Cu$_{2}$STe$_{2}$ [C2/m] | HISS+SOC | theoretical electronic band gap 0.00 eV
CLaSi$_{2}$V$_{2}$ [P4/mmm] | HSE06 | volume per atom 15.2 A^3/atom